Computed values

Formula; Space group; Method; Result
TiFeRhGa; F-43m; DFT (r2SCAN); "rms displacement along one axis at 0 K (Ti) 0.039 Å; rms displacement along one axis at 0 K (Fe) 0.038 Å; rms displacement along one axis at 0 K (Rh) 0.032 Å; rms displacement along one axis at 0 K (Ga) 0.037 Å"
monoclinic Ba2GeAs2; P2_1/c; r2SCAN+rVV10; "rms displacement along one axis at 0 K (Ba) 0.041 Å; rms displacement along one axis at 0 K (Ge) 0.044 Å; rms displacement along one axis at 0 K (As) 0.046 Å"